Q: What does HSE06 on r2SCAN geometries give for an O atom (neighbours Ga at 1.88 Å (which has 4 O), In at 2.10 Å (6 O), Zn at 2.22 Å (5 O), In at 2.36 Å (5 O); 2.82 Å from the defect) at an O vacancy (charge +2; the missing O was bonded to 1 In, 1 Ga and 2 Zn; nearest metals In at 2.3 Å, Zn at 2.4 Å, Zn at 2.5 Å, Ga at 2.8 Å and Zn at 3.4 Å) in amorphous InGaZnO4 of low density (5.24 g/cm³) (remark: such values missed their lab check; a learned potential made the glass)?
A: The ¹⁷O quadrupole coupling C_Q (eQV_zz/h) is 2.73 MHz and the η$_{Q}$ is 0.75.

Task: estimate the LAK on r2SCAN geometries result for an O atom (bonded to 3 In; to 4 In without the defect; 2.96 Å from the defect) at interstitial H (charge -1; as H on metal; nearest metals In at 1.7 Å, In at 2.1 Å, Zn at 2.5 Å, In at 3.2 Å and In at 3.4 Å) in In-Ga-Zn oxide (amorphous, 2:1:1 metal atomic ratio) (remark: such values missed their lab check; a learned potential made the glass; usually not the lowest form at this charge; includes a lasting rearrangement of the glass).
Answer: ¹⁷O quadrupole coupling C_Q (eQV_zz/h) 5.53 MHz